Li on Zr's site in monoclinic ZrO2 (P21/c) (charge -1, C1 symmetry, atom: the defect's Li, with 5 O as neighbours) was studied in DFT-r2SCAN, where its highest single-atom vibrational wavenumber with all other atoms frozen equals 403 1/cm, its middle principal Einstein frequency of the atom with the rest of the lattice held fixed equals 321 1/cm and its lowest principal Einstein frequency of the atom with the rest of the lattice held fixed equals 246 1/cm.

S replacing N adjacent to B replacing Al in wurtzite aluminium nitride (charge -1, Cs symmetry, atom: the defect's B, with 3 N and 2 Al as neighbours) was studied in RPBE at r²SCAN's lattice, where its ω_E (stiffest axis, all other atoms clamped, 72-site cell, 1 k-point) equals 648 1/cm.

Within DFT-r2SCAN, S replacing C adjacent to S replacing C in 4H-carborundum (4H polytype, charge 0, Cs symmetry, atom: the defect's S, with 4 Si as neighbours) is found to have a highest single-atom vibrational wavenumber with all other atoms frozen of 410 1/cm, a middle principal Einstein frequency of the atom with the rest of the lattice held fixed of 398 1/cm and a lowest principal Einstein frequency of the atom with the rest of the lattice held fixed of 364 1/cm.

S on O's site next to Sr on Hf's site in monoclinic HfO2 (P21/c) (charge +2, at a 3-fold site of O, C1 symmetry, atom: the defect's S, with 2 O, 4 Hf and 1 Sr as neighbours) was studied in DFT-r2SCAN, where its highest single-atom vibrational wavenumber with all other atoms frozen equals 551 1/cm, its middle principal Einstein frequency of the atom with the rest of the lattice held fixed equals 459 1/cm and its lowest principal Einstein frequency of the atom with the rest of the lattice held fixed equals 405 1/cm.

A C interstitial in diamond (carbon) (charge +1, D2 but nearly D2d symmetry, atom: the defect's C, with 3 C as neighbours) was studied in DFT-r2SCAN, where its highest single-atom vibrational wavenumber with all other atoms frozen equals 1461 1/cm, its middle principal Einstein frequency of the atom with the rest of the lattice held fixed equals 1177 1/cm and its lowest principal Einstein frequency of the atom with the rest of the lattice held fixed equals 621 1/cm.

O replacing P adjacent to Cd replacing Ga in zinc-blende gallium monophosphide (F-43m) (charge 0, C3v symmetry, atom: the defect's O, with 3 Ga and 1 Cd as neighbours) was studied in DFT-r2SCAN, where its highest single-atom vibrational wavenumber with all other atoms frozen equals 346 1/cm, its middle principal Einstein frequency of the atom with the rest of the lattice held fixed equals 346 1/cm and its lowest principal Einstein frequency of the atom with the rest of the lattice held fixed equals 290 1/cm.

C on B's site next to Si on B's site in h-BN (P63/mmc) (at the measured lattice, charge 0, C1 symmetry, atom: the defect's C, with 3 N as neighbours) was studied in RPBE, where its highest single-atom vibrational wavenumber with all other atoms frozen equals 1258 1/cm.

Within DFT-r2SCAN, P replacing Si adjacent to Al replacing Si in zircon-type ZrSiO₄ (charge 0, Cs symmetry, atom: the defect's P, with 4 O as neighbours) is found to have a highest single-atom vibrational wavenumber with all other atoms frozen of 805 1/cm, a middle principal Einstein frequency of the atom with the rest of the lattice held fixed of 712 1/cm and a lowest principal Einstein frequency of the atom with the rest of the lattice held fixed of 701 1/cm.

Ge on Y's site next to N on O's site in cubic Y2O3 (Ia-3) (charge +3, C1 symmetry, atom: the defect's N, with 1 O, 1 Ge and 1 Y as neighbours) was studied in DFT-r2SCAN, where its highest single-atom vibrational wavenumber with all other atoms frozen equals 802 1/cm, its middle principal Einstein frequency of the atom with the rest of the lattice held fixed equals 581 1/cm and its lowest principal Einstein frequency of the atom with the rest of the lattice held fixed equals 215 1/cm.

Within PBEsol at r²SCAN's lattice, Al on Sc's site next to F on O's site in cubic Sc2O3 (Ia-3) (charge +1, C1 symmetry, atom: the defect's Al, with 5 O and 1 F as neighbours) is found to have a highest single-atom vibrational wavenumber with all other atoms frozen of 401 1/cm.

Ga on As's site next to O on As's site in zinc-blende GaAs (F-43m) (charge -1, Cs symmetry, atom: the defect's O, with 3 Ga as neighbours) was studied in DFT-r2SCAN, where its highest single-atom vibrational wavenumber with all other atoms frozen equals 378 1/cm, its middle principal Einstein frequency of the atom with the rest of the lattice held fixed equals 371 1/cm and its lowest principal Einstein frequency of the atom with the rest of the lattice held fixed equals 248 1/cm.

The Cu interstitial adjacent to N replacing O in α-aluminum(III) oxide (charge 0, C1 symmetry, atom: the defect's N, with 4 Al and 1 Cu as neighbours) was studied in DFT-r2SCAN, where its highest single-atom vibrational wavenumber with all other atoms frozen equals 808 1/cm, its middle principal Einstein frequency of the atom with the rest of the lattice held fixed equals 719 1/cm and its lowest principal Einstein frequency of the atom with the rest of the lattice held fixed equals 590 1/cm.